DFT results

r2SCAN+rVV10 run on K₂MgSn₂S₆ (space group C2/m) finished: elastic stiffness constant C11 = 97.8 GPa, elastic stiffness constant C12 = 31.0 GPa, elastic stiffness constant C13 = 19.1 GPa, elastic stiffness constant C22 = 93.0 GPa, elastic stiffness constant C23 = 15.9 GPa, elastic stiffness constant C33 = 62.5 GPa
r2SCAN+U run on ScWF₆ (space group R3̄) finished: elastic stiffness constant C11 = 31.3 GPa, elastic stiffness constant C12 = -12.6 GPa, elastic stiffness constant C13 = 15.2 GPa, elastic stiffness constant C33 = 45.2 GPa, elastic stiffness constant C44 = 37.6 GPa, elastic stiffness constant C14 = -21.1 GPa
r2SCAN meta-GGA run on Sr₂NiPdGa₄ (space group Amm2) finished: elastic stiffness constant C44 = 21.4 GPa, elastic stiffness constant C55 = 25.9 GPa, elastic stiffness constant C66 = 52.9 GPa
r2SCAN meta-GGA run on Nb₄GaC₂As (space group P6̄m2) finished: elastic stiffness constant C11 = 326 GPa, elastic stiffness constant C12 = 97.3 GPa, elastic stiffness constant C13 = 157 GPa, elastic stiffness constant C33 = 296 GPa, elastic stiffness constant C44 = 158 GPa
r2SCAN meta-GGA run on YMo₂B₆ (space group Immm) finished: elastic stiffness constant C11 = 424 GPa, elastic stiffness constant C12 = 155 GPa, elastic stiffness constant C13 = 106 GPa, elastic stiffness constant C22 = 407 GPa, elastic stiffness constant C23 = 173 GPa, elastic stiffness constant C33 = 494 GPa
r2SCAN meta-GGA run on LaNi₃Pt₂ (space group Cmmm) finished: elastic stiffness constant C44 = 74.3 GPa, elastic stiffness constant C55 = 66.4 GPa, elastic stiffness constant C66 = 61.3 GPa
r2SCAN meta-GGA run on Ni₈Rh₂Zn (space group C2/m) finished: elastic stiffness constant C11 = 356 GPa, elastic stiffness constant C12 = 171 GPa, elastic stiffness constant C13 = 109 GPa, elastic stiffness constant C22 = 289 GPa, elastic stiffness constant C23 = 170 GPa, elastic stiffness constant C33 = 353 GPa
r2SCAN meta-GGA run on Mg2B24C (space group P-4n2) finished: elastic stiffness constant C11 = 523 GPa, elastic stiffness constant C12 = 76.6 GPa, elastic stiffness constant C13 = 56.9 GPa, elastic stiffness constant C33 = 511 GPa, elastic stiffness constant C44 = 200 GPa, elastic stiffness constant C66 = 186 GPa
r2SCAN+rVV10 run on Ba₂CuAsO (space group P2₁/m) finished: elastic stiffness constant C46 = -1.4 GPa
r2SCAN meta-GGA run on NiCuAl (space group Cmcm) finished: elastic stiffness constant C44 = 50.9 GPa, elastic stiffness constant C55 = 139 GPa, elastic stiffness constant C66 = 125 GPa
r2SCAN meta-GGA run on Zr8C3Bi2N3 (space group P-3m1) finished: elastic stiffness constant C11 = 293 GPa, elastic stiffness constant C12 = 106 GPa, elastic stiffness constant C13 = 123 GPa, elastic stiffness constant C33 = 247 GPa, elastic stiffness constant C44 = 88.7 GPa, elastic stiffness constant C14 = -1.9 GPa
r2SCAN+rVV10 run on Ba₂LaGaS₅ (space group P1̄) finished: elastic stiffness constant C11 = 58.2 GPa, elastic stiffness constant C12 = 27.8 GPa, elastic stiffness constant C13 = 24.8 GPa, elastic stiffness constant C22 = 84.1 GPa, elastic stiffness constant C23 = 26.6 GPa, elastic stiffness constant C33 = 66.0 GPa